Calculated properties

We ran r²SCAN+rVV10 on Sr2CaGaO in P4/mmm and found that its electrons per atom (filled shells, Ga 4s) is 1.6, its band centre from the Fermi level (filled shells, Ga 4s) is -5.46 eV, its electrons per atom (filled shells, Ga 4p) is 3.5, its band centre from the Fermi level (filled shells, Ga 4p) is -0.81 eV, its electrons per atom (filled shells, O 2p) is 5.4 and its band centre from the Fermi level (filled shells, O 2p) is -4.38 eV.